Simulation summary

Q: What does DD-PBE0 on HSE06 geometries give for Au on Si's site next to C on Si's site in diamond cubic Si (space group Fd-3m) (charge 0, spin 1/2, about Cs symmetry, nucleus: Au with 1 C at 2.23 Å and 3 Si at 2.47 to 2.52 Å, part of the defect, 2.52 Å from the atom with the most spin)?
A: The atomic spin population (Voronoi partitioning) is 0.167 electrons.

Task: estimate the r2SCAN on HSE06 geometries result for the complex formed by the F interstitial and a N substitutional on O in m-HfO$_{2}$ (charge -1, spin 1/2, on the O site with 3 Hf at a mean 2.08 Å, about C1 symmetry, nucleus: Hf with 6 O at 2.07 to 2.31 Å, 1 N at 2.10 Å and 1 F at 2.25 Å, 2.1 Å from the atom with the most spin) (remark: this charge is never the stable one).
Answer: atomic spin population (Voronoi partitioning) 0.005 electrons